DFT results

r2SCAN+rVV10+SOC predicts that Au adatom on freestanding monolayer 1T-SnS$_{2}$ (remark: depends on the cell's size; such values missed their lab check) has a (0/-1) defect level above the top of the valence band of 2.06 eV, a (0/-1) defect level below the bottom of the conduction band of -0.10 eV and a (0/-1) charge transition level relative to the vacuum level of -5.05 eV.
DFT-HSE06 predicts that interstitial Ru in diamond-cubic germanium (remark: an unsure finite-size correction; a lower state may be missing; spin-orbit coupling matters here, and is left out; less sure for a partly filled d or f shell; a charge may not be stable; this method missed its lab check) has a (+1/0) defect level above the top of the valence band of 0.32 eV, a (+1/0) defect level below the bottom of the conduction band of 0.44 eV, a (0/-1) defect level above the top of the valence band of 0.37 eV and a (0/-1) defect level below the bottom of the conduction band of 0.38 eV.
r2SCAN+rVV10+SOC predicts that in-layer S_int in 2H-WS$_{2}$ (free-standing monolayer, ε$_{xx}$ = ε$_{yy}$ = +2%) (remark: the same atoms are lower as another defect; one charge is never the lowest in HSE06 (negative U); an unsure charge correction; such values missed their lab check) has a (-1/-2) defect level above the top of the valence band of 1.95 eV, a (-1/-2) defect level below the bottom of the conduction band of -0.53 eV and a (-1/-2) charge transition level relative to the vacuum level of -3.84 eV.
DFT-r2SCAN predicts that Cl on O's site in cubic Y2O3 (Ia-3) (in its lowest form at each charge) (remark: not checked against measurements) has a (+1/0) defect level above the top of the valence band of 4.10 eV, a pressure coefficient of the (+1/0) transition level relative to the valence band maximum of 13 meV/GPa and a pressure coefficient of the depth of the (+1/0) charge transition level below the conduction band edge of 14 meV/GPa.
DFT-HSE06 predicts that a Li substitutional on Al in zinc-blende aluminium arsenide has a (-1/-2) defect level above the top of the valence band of 0.70 eV and a (-1/-2) defect level below the bottom of the conduction band of 1.39 eV.
PBEsol on r2SCAN geometries predicts that an extra Sb atom in amorphous Si3N4 (mean over cells' lowest sites) (remark: not checked against measurements; a learned potential made the glass; the guest binds to a flaw of the glass in some cells) has a (+3/+1) defect level above the top of the valence band of 0.71 eV and a (+1/-1) defect level above the top of the valence band of 1.67 eV.
DD-RSH-CAM predicts that an Y substitutional on Ge in alpha-quartz germanium(IV) oxide (P3$_{1}$21, #152) (remark: not converged with the cell's size; the host's gap may be too wide; this method missed its lab check) has a (+3/0) defect level above the top of the valence band of 3.56 eV and a (+3/0) defect level below the bottom of the conduction band of 5.10 eV.
DFT-r2SCAN gives an extra Ru atom in organosilicate glass (SiCOH) whose bridges are one-quarter CH$_{2}$ (averaged over the lowest-energy site in each cell) (remark: not checked against measurements; the glass is a bond-switching model) a (+2/+1) defect level above the top of the valence band of 0.31 eV, a (+1/0) defect level above the top of the valence band of 2.00 eV and a (0/-1) defect level above the top of the valence band of 3.91 eV.